Computed values

Q: What does r²SCAN give for the 42 Zn atoms in amorphous In-Ga-Zn oxide (In:Ga:Zn = 1:3:6) (defect-free, quenched sample 6) (remark: such values missed their lab check; a learned potential made the glass)?
A: The mean absolute ⁶⁷Zn NQCC (C_Q) over all Zn nuclei is 21.6 MHz, the mean absolute ⁶⁷Zn quadrupolar coupling constant C_Q over the 37 sites coordinated by 4 O atoms is 21.9 MHz and the mean absolute ⁶⁷Zn quadrupolar coupling constant C_Q over the 4 sites coordinated by 5 O atoms is 19.9 MHz.

Task: estimate the r²SCAN result for the 6 Zn atoms in amorphous In-Ga-Zn oxide (In:Ga:Zn = 10:1:1) (defect-free, quenched sample 7) (remark: such values missed their lab check; a learned potential made the glass).
Answer: mean absolute ⁶⁷Zn NQCC (C_Q) over all Zn nuclei 27.4 MHz

Task: estimate the r²SCAN result for the 48 Zn atoms in amorphous Ga-Zn mixed oxide with a molar Ga-to-Zn ratio of 1:2 (quenched sample no. 6, free of defects) (remark: such values missed their lab check; a learned potential made the glass).
Answer: mean absolute ⁶⁷Zn NQCC (C_Q) over all Zn nuclei 22.0 MHz, mean absolute ⁶⁷Zn quadrupolar coupling constant C_Q over the 42 sites coordinated by 4 O atoms 21.2 MHz and mean absolute ⁶⁷Zn quadrupolar coupling constant C_Q over the 4 sites coordinated by 5 O atoms 17.8 MHz

Q: What does r2SCAN with semicore states give for non-crystalline In–Ga–Zn oxide with [In]:[Ga]:[Zn] = 1:1:2 (no defects) (remark: such values missed their lab check; a learned potential made the glass)?
A: The mean size of the quadrupole coupling C_Q of ⁶⁷Zn, highest of 8 quenched samples is 25.7 MHz, the 1σ dispersion of the mean absolute C_Q(⁶⁷Zn) over 8 quenched samples is 1.5 MHz, the average magnitude of the ⁷¹Ga quadrupole coupling constant C_Q, mean of 8 quenched samples is 16.8 MHz, the gallium-71 mean absolute C_Q (min of 8 quenched samples) is 14.6 MHz, the mean size of the quadrupole coupling C_Q of ⁷¹Ga, highest of 8 quenched samples is 18.5 MHz and the 1σ sample-to-sample spread in the mean absolute ⁷¹Ga quadrupolar coupling constant C_Q across 8 quenched samples is 1.4 MHz.

Task: estimate the r²SCAN result for the 24 Zn atoms in non-crystalline In–Ga–Zn oxide with [In]:[Ga]:[Zn] = 5:1:3 (quenched sample no. 6, free of defects) (remark: such values missed their lab check; a learned potential made the glass).
Answer: mean absolute ⁶⁷Zn NQCC (C_Q) over all Zn nuclei 19.6 MHz, mean absolute ⁶⁷Zn quadrupolar coupling constant C_Q over the 16 sites coordinated by 4 O atoms 22.2 MHz and mean absolute ⁶⁷Zn quadrupolar coupling constant C_Q over the 8 sites coordinated by 5 O atoms 14.5 MHz